When the band of the symmetric Si-H stretch of SiH2 bonded to C and Ge (one mode per cell) at the reacting site after the step SiH3CH3(g) → SiH2CH3* + H* (at neighbouring atoms of two dimers in one row (bare Ge and bare Ge)) on clean Si(001)-(2×1) surface (2.4 nm² cell) is calculated with rev-vdW-DF2 (remark: not checked against measurements; the product may have lower forms), the out-of-plane IR intensity per cell is 27 km/mol.

We ran PBEsol on the band of the C-H stretch of CH3 bonded to N (mixed with the antisymmetric C-H stretch of CH3 bonded to C; the higher in wavenumber of 2 such; 2 modes per cell) at the reacting site after the step N-H* + Hf(NEtMe)4 → N-Hf(NEtMe)3* + HNEtMe on α-cristobalite SiO2(101) with 4.9 NH2 per nm² (1.6 nm² cell) (remark: not checked against measurements; one of several forms of this termination; the product may have lower forms; rough, from few k-points) and found that its in-plane IR intensity per cell (x + y) is 14 km/mol.